First-principles data

We ran DFT (r2SCAN) on 211 MAX phase chromium aluminum carbide and found that its maximum local moment m$_{max}$ is 1.32 Bohr magnetons, its saturation magnetisation μ_0M_s is 0.00 T, its magnitude of the spin polarization at the Fermi level is 0.0 % and its ferromagnetic stabilization energy relative to the lowest competing magnetic order is -75 meV per magnetic atom. We ran hybrid DFT (HSE06) on Ag$_{2}$HgSnS$_{4}$ in P-42c, #112 and found that its theoretical direct band gap is 1.03 eV. When Ag2HgSnS4 (wurtzite-stannite, Pmn21) is measured, the band gap is 1.32 eV. We ran DFT (r2SCAN) on ThMnSbN in P4/nmm and found that its E$_{form}$ is -1.26 eV atom⁻¹. We ran DFT (r2SCAN) on KCu$_{2}$Te$_{2}$ in P6$_{3}$/mmc, #194 and found that its mass per unit volume is 5.31 g/cm³, its energy relative to the most stable decomposition products is 52 meV per atom, its cohesive energy E$_{c}$ is 3.09 eV atom⁻¹ and its electronic DOS g(E$_{F}$) is 0.63 per eV per atom. We ran DFT (r2SCAN) on Li$_{5}$Mn$_{3}$P$_{4}$ in Pban, #50 and found that its mass per unit volume is 2.76 g/cm³, its energy relative to the most stable decomposition products is 19 meV per atom, its cohesive energy E$_{c}$ is 3.33 eV atom⁻¹ and its electronic DOS g(E$_{F}$) is 0.33 per eV per atom. We ran r2SCANh on AgCuB$_{2}$S$_{4}$ in I-4, #82 and found that its average volume per atom is 15.1 Å3/atom. When ZrNi$_{2}$Be$_{4}$ in P4$_{2}$/mnm, #136 is calculated with DFT (r2SCAN), the E$_{form}$ is -0.30 eV atom⁻¹. When KRuO3 in Fd-3m (bands: r2scan) is calculated with DFT (r2SCAN), the bandwidth W of the frontier d states is 2.40 eV, the t$_{max}$ (frontier d bands) is 0.311 eV and the energy spread of the frontier d-orbital levels is 0.25 eV. We ran DFT-PBE on LiTa$_{2}$WB$_{6}$ in P-1, #2 and found that its magnetic moment per atom is 0.00 μB/atom. We ran DFT (r2SCAN) on Co$_{3}$Pt in I4/mmm, #139 and found that its magnetic moment per atom is 1.56 μB/atom. When CaIr2B2 in Fddd is calculated with DFT-PBE, the shear modulus G is 60.2 GPa and the Young modulus is 162 GPa. We ran r2SCAN0 on Cs$_{2}$NaAcCl$_{6}$ in Fm-3m, #225 and found that its E$_{form}$ is -2.52 eV atom⁻¹. We ran hybrid DFT (HSE06) on rubidium hexafluorosilicate in P-3m1, #164 and found that its theoretical direct band gap is 9.67 eV. When potassium dicyanamide in P-62m, #189 is calculated with DFT (r2SCAN), the magnetic moment per atom is 0.00 μB/atom. When Ni$_{3}$Pt in P6$_{3}$/mmc, #194 is calculated with DFT (r2SCAN), the magnetic moment per atom is 0.70 μB/atom. Experimentally, Ni0.75Pt0.25 (alloy) has a saturation moment per atom of 0.44 μB. We ran DFT (r2SCAN) on Eu$_{2}$AlUO$_{6}$ in Fm-3m, #225 and found that its average volume per atom is 13.1 Å3/atom.